At the r2SCAN level, a Ga atom (with a share of the trapped electrons; neighbours O at 1.88, 1.90 and 1.94 Å; nearest metal Ga at 2.36 Å; 1.5 Å from the defect) at an O vacancy (charge 0; the missing O was bonded to 3 Ga; nearest metals Ga at 1.5 Å, Ga at 1.7 Å, Ga at 2.7 Å, Zn at 3.1 Å and Zn at 3.2 Å) in amorphous Ga-Zn mixed oxide with a molar Ga-to-Zn ratio of 1:1 (remark: not checked against measurements; a learned potential made the glass; with the core hole its sign may differ) shows an initial-state gallium 1s core-electron binding energy minus its mean value in the film without defects of 0.09 eV and a change in the atom's initial-state Ga 1s binding energy on introducing the defect of -0.02 eV.
At the r2SCAN level, a Ga atom (neighbours O at 1.87, 1.87 and 1.89 Å; H at 1.56 Å; nearest metal Ga at 3.18 Å; 1.56 Å from the defect) at interstitial H (charge -1; as H on metal; nearest metals Ga at 1.6 Å, Ga at 2.5 Å, Ga at 2.5 Å, In at 2.9 Å and Ga at 3.2 Å) in amorphous In-Ga mixed oxide with a molar In-to-Ga ratio of 1:1 (remark: not checked against measurements; a learned potential made the glass; usually not the lowest form at this charge; without the cell's charged background, about 0.2 eV higher per unit of positive charge; with the core hole its sign may differ) shows an initial-state gallium 1s core-electron binding energy minus its mean value in the film without defects of -0.07 eV and a change in the atom's initial-state Ga 1s binding energy on introducing the defect of -0.15 eV.
At the r2SCAN level, a Ga atom (bonded to 4 O; 3.85 Å from the defect) at an O vacancy holding one H (charge -1; as H on metal; the missing O was bonded to 2 In, 1 Ga and 1 Zn; nearest metals In at 2.0 Å, Zn at 2.0 Å, Ga at 2.5 Å, In at 2.6 Å and Zn at 3.1 Å) in amorphous 1:3:6 indium-gallium-zinc oxide (remark: not checked against measurements; a learned potential made the glass; the structure isn't a minimum in HSE06; metals trap two of the electrons, and in HSE06 such forms are almost never as stable as charge +1; includes a lasting rearrangement of the glass; without the cell's charged background, about 0.2 eV higher per unit of positive charge; with the core hole its sign may differ) shows an initial-state gallium 1s core-electron binding energy minus its mean value in the film without defects of -0.13 eV and a change in the atom's initial-state Ga 1s binding energy on introducing the defect of 0.31 eV.
According to r2SCAN, a Ga atom (bonded to 4 O; 2.91 Å from the defect) at an O vacancy holding one H (charge -1; as H on metal; the missing O was bonded to 1 In, 1 Ga and 2 Zn; nearest metals Ga at 1.5 Å, Zn at 1.9 Å, Zn at 2.6 Å, In at 2.7 Å and Ga at 3.6 Å) in amorphous 1:3:2 indium-gallium-zinc oxide (remark: not checked against measurements; a learned potential made the glass; it may ionize in a larger cell; metals trap two of the electrons, and in HSE06 such forms are almost never as stable as charge +1; without the cell's charged background, about 0.2 eV higher per unit of positive charge; with the core hole its sign may differ) has an initial-state gallium 1s core-electron binding energy minus its mean value in the film without defects of -0.15 eV and a change in the atom's initial-state Ga 1s binding energy on introducing the defect of -0.24 eV.
According to r2SCAN, a Ga atom (neighbours O at 1.89, 1.92, 1.92, 1.98 and 1.99 Å; nearest metal Ga at 3.03 Å) in amorphous 5:1:6 indium-gallium-zinc oxide (quenched, defect-free, sample ID 3) (remark: not checked against measurements; a learned potential made the glass) has an initial-state gallium 1s core-electron binding energy minus its mean value in the film without defects of 0.05 eV.
According to r2SCAN, a Ga atom (bonded to 6 O; 3.28 Å from the defect) at an O vacancy holding two H (charge 0; as two H on metals; the missing O was bonded to 3 Ga; nearest metals Ga at 1.8 Å, Ga at 1.8 Å, Ga at 2.5 Å, Ga at 3.1 Å and Ga at 3.5 Å) in Ga2O3 with an amorphous structure (remark: not checked against measurements; a learned potential made the glass; with the core hole its sign may differ) has an initial-state gallium 1s core-electron binding energy minus its mean value in the film without defects of -0.39 eV and a change in the atom's initial-state Ga 1s binding energy on introducing the defect of 0.12 eV.
According to r2SCAN, a Ga atom (bonded to 5 O; 3.38 Å from the defect) at an O vacancy holding one H (charge +1; as H on metal; the missing O was bonded to 1 In, 1 Ga and 1 Zn; nearest metals Ga at 1.7 Å, Zn at 2.1 Å, In at 2.3 Å, Zn at 2.8 Å and Zn at 3.0 Å) in InGaZnO4 with an amorphous structure (remark: not checked against measurements; a learned potential made the glass; without the cell's charged background, about 0.2 eV higher per unit of positive charge; with the core hole its sign may differ) has an initial-state gallium 1s core-electron binding energy minus its mean value in the film without defects of -0.03 eV and a change in the atom's initial-state Ga 1s binding energy on introducing the defect of 0.06 eV.
According to r2SCAN, a Ga atom (bonded to 4 O; 3.58 Å from the defect) at interstitial H (charge -1; as H on metal; nearest metals In at 1.9 Å, In at 2.1 Å, In at 3.0 Å, Zn at 3.3 Å and Ga at 3.6 Å) in amorphous 4:2:3 indium-gallium-zinc oxide (remark: not checked against measurements; a learned potential made the glass; usually not the lowest form at this charge; without the cell's charged background, about 0.2 eV higher per unit of positive charge; with the core hole its sign may differ) has an initial-state gallium 1s core-electron binding energy minus its mean value in the film without defects of 0.01 eV and a change in the atom's initial-state Ga 1s binding energy on introducing the defect of -0.01 eV.
According to r2SCAN, a Ga atom (bonded to 4 O; 3.91 Å from the defect) at interstitial H (charge -1; as H on metal; nearest metals Zn at 1.7 Å, In at 1.9 Å, Ga at 2.9 Å, Zn at 3.4 Å and Zn at 3.5 Å) in amorphous 1:1:2 indium-gallium-zinc oxide (remark: not checked against measurements; a learned potential made the glass; usually not the lowest form at this charge; without the cell's charged background, about 0.2 eV higher per unit of positive charge; with the core hole its sign may differ) has an initial-state gallium 1s core-electron binding energy minus its mean value in the film without defects of 0.70 eV and a change in the atom's initial-state Ga 1s binding energy on introducing the defect of 0.12 eV.
At the r2SCAN level, a Ga atom (bonded to 4 O; 3.01 Å from the defect) at an O vacancy holding one H (charge +1; as H on metal; the missing O was bonded to 2 In and 1 Ga; nearest metals Ga at 1.9 Å, In at 2.2 Å, In at 2.4 Å, Ga at 3.0 Å and Ga at 3.4 Å) in amorphous In-Ga mixed oxide with a molar In-to-Ga ratio of 1:2 (remark: not checked against measurements; a learned potential made the glass; without the cell's charged background, about 0.2 eV higher per unit of positive charge; with the core hole its sign may differ) shows an initial-state gallium 1s core-electron binding energy minus its mean value in the film without defects of 0.32 eV and a change in the atom's initial-state Ga 1s binding energy on introducing the defect of 0.18 eV.
At the r2SCAN level, a Ga atom (bonded to 5 O; 3.73 Å from the defect) at interstitial H (charge -1; as H on metal; nearest metals Zn at 1.6 Å, In at 2.0 Å, In at 3.3 Å, Ga at 3.4 Å and In at 3.6 Å) in amorphous 2:2:1 indium-gallium-zinc oxide (remark: not checked against measurements; a learned potential made the glass; usually not the lowest form at this charge; includes a lasting rearrangement of the glass; without the cell's charged background, about 0.2 eV higher per unit of positive charge; with the core hole its sign may differ) shows an initial-state gallium 1s core-electron binding energy minus its mean value in the film without defects of -0.30 eV and a change in the atom's initial-state Ga 1s binding energy on introducing the defect of -0.11 eV.
According to r2SCAN, a Ga atom (bonded to 5 O; 2.70 Å from the defect) at interstitial H (charge -1; as a hydroxyl; nearest metals Ga at 2.4 Å, In at 2.4 Å, Ga at 2.4 Å, In at 2.7 Å and Ga at 2.7 Å) in amorphous In-Ga mixed oxide with a molar In-to-Ga ratio of 2:1 (remark: not checked against measurements; a learned potential made the glass; the structure isn't a minimum in HSE06; metals trap two of the electrons, and in HSE06 such forms are almost never as stable as charge +1; without the cell's charged background, about 0.2 eV higher per unit of positive charge; with the core hole its sign may differ) has an initial-state gallium 1s core-electron binding energy minus its mean value in the film without defects of -0.18 eV and a change in the atom's initial-state Ga 1s binding energy on introducing the defect of -0.11 eV.